Simulation summary

Crystal, Symmetry, Functional, Average volume per atom [Å³ per atom]
As1 Cl5 Fr2 O1, No. 107, PBEsol, 29.7